Calculated properties

r²SCAN predicts that Sr2PtP2 (space group C2/m, No. 12) has an interband part of Im ε(ω) at a photon energy of 0.5 eV of 3.7, an interband part of Im ε(ω) at a photon energy of 0.75 eV of 7.1, an interband part of Im ε(ω) at a photon energy of 1 eV of 10, an interband part of Im ε(ω) at a photon energy of 1.25 eV of 8.4, an interband part of Im ε(ω) at a photon energy of 1.5 eV of 12 and an interband part of Im ε(ω) at a photon energy of 2 eV of 8.8.

r²SCAN gives LaRuRh2Ga4 (space group R-3m, No. 166) an interband part of Im ε(ω) at a photon energy of 3 eV of 12 and an interband part of Im ε(ω) at a photon energy of 5 eV of 8.0.

r²SCAN+rVV10 gives LaPtSb (space group P63/mmc) an interband part of Im ε(ω) at a photon energy of 0.5 eV of 20, an interband part of Im ε(ω) at a photon energy of 0.75 eV of 5.8, an interband part of Im ε(ω) at a photon energy of 1 eV of 33, an interband part of Im ε(ω) at a photon energy of 1.25 eV of 27, an interband part of Im ε(ω) at a photon energy of 1.5 eV of 16 and an interband part of Im ε(ω) at a photon energy of 2 eV of 17.

r²SCAN predicts that TaW8Mo3 (space group C2/m, No. 12) has an interband part of Im ε(ω) at a photon energy of 3 eV of 22 and an interband part of Im ε(ω) at a photon energy of 5 eV of 23.

r²SCAN gives TiTaMoGa (space group P4mm) an interband part of Im ε(ω) at a photon energy of 3 eV of 23 and an interband part of Im ε(ω) at a photon energy of 5 eV of 13.

r²SCAN+rVV10 predicts that La6PtS5 (space group C2/m, No. 12) has an interband part of Im ε(ω) at a photon energy of 0.5 eV of 52, an interband part of Im ε(ω) at a photon energy of 0.75 eV of 45, an interband part of Im ε(ω) at a photon energy of 1 eV of 36, an interband part of Im ε(ω) at a photon energy of 1.25 eV of 20, an interband part of Im ε(ω) at a photon energy of 1.5 eV of 10 and an interband part of Im ε(ω) at a photon energy of 2 eV of 3.3.

r²SCAN predicts that Y5MgZn4 (space group P4/mmm, No. 123) has an interband part of Im ε(ω) at a photon energy of 3 eV of 11 and an interband part of Im ε(ω) at a photon energy of 5 eV of 4.8.

r²SCAN gives Cu5AlP (space group P4/mmm, No. 123) an interband part of Im ε(ω) at a photon energy of 3 eV of 9.6 and an interband part of Im ε(ω) at a photon energy of 5 eV of 7.3.

r²SCAN gives CaAg2Zn3 (space group P6/mmm, No. 191) an interband part of Im ε(ω) at a photon energy of 0.5 eV of 89, an interband part of Im ε(ω) at a photon energy of 0.75 eV of 51, an interband part of Im ε(ω) at a photon energy of 1 eV of 25, an interband part of Im ε(ω) at a photon energy of 1.25 eV of 15, an interband part of Im ε(ω) at a photon energy of 1.5 eV of 10 and an interband part of Im ε(ω) at a photon energy of 2 eV of 7.5.

r²SCAN predicts that Ca2Ir4Ga3Sn (space group P-4m2, No. 115) has an interband part of Im ε(ω) at a photon energy of 0.5 eV of 54, an interband part of Im ε(ω) at a photon energy of 0.75 eV of 37, an interband part of Im ε(ω) at a photon energy of 1 eV of 31, an interband part of Im ε(ω) at a photon energy of 1.25 eV of 24, an interband part of Im ε(ω) at a photon energy of 1.5 eV of 28 and an interband part of Im ε(ω) at a photon energy of 2 eV of 24.

r²SCAN+rVV10 gives ScTeSe4 (space group C2/m) an interband part of Im ε(ω) at a photon energy of 0.5 eV of 18, an interband part of Im ε(ω) at a photon energy of 0.75 eV of 9.7, an interband part of Im ε(ω) at a photon energy of 1 eV of 5.8, an interband part of Im ε(ω) at a photon energy of 1.25 eV of 4.2, an interband part of Im ε(ω) at a photon energy of 1.5 eV of 3.5 and an interband part of Im ε(ω) at a photon energy of 2 eV of 5.8.

r²SCAN gives Ba2Pt6SiSb (space group C2/m, No. 12) an interband part of Im ε(ω) at a photon energy of 0.5 eV of 44, an interband part of Im ε(ω) at a photon energy of 0.75 eV of 33, an interband part of Im ε(ω) at a photon energy of 1 eV of 26, an interband part of Im ε(ω) at a photon energy of 1.25 eV of 23, an interband part of Im ε(ω) at a photon energy of 1.5 eV of 21 and an interband part of Im ε(ω) at a photon energy of 2 eV of 20.